a-Al2O3/a-In3GaZn2O8 stack, O vacancy with added H (charge +1; 0.8 Å into the amorphous In3GaZn2O8 from the interface; nearest its centre are H at 0.0 Å, Al at 1.7 Å and In at 2.0 Å) in a stack by PBEsol on HSE06 geometries (remark: atoms' shifts narrowly missed their lab check; one small model of the interface) -> initial-state Ga 2p binding-energy shift caused by the defect (one atom 2.8 Å from the defect's centre) 0.50 eV, initial-state O 1s binding-energy shift caused by the defect (mean over 2 atoms 2.9 Å from the defect's centre, the lower in value of 2 sorts there) 0.41 eV, initial-state O 1s binding-energy shift caused by the defect (one atom 2.9 Å from the defect's centre, the higher in value of 2 sorts there) 0.53 eV, initial-state Al 2p binding-energy shift caused by the defect (one atom 3.1 Å from the defect's centre) 0.30 eV, initial-state O 1s binding-energy shift caused by the defect (one atom 3.2 Å from the defect's centre, the lower in value of 2 sorts there) 0.18 eV, initial-state O 1s binding-energy shift caused by the defect (one atom 3.2 Å from the defect's centre, the higher in value of 2 sorts there) 0.34 eV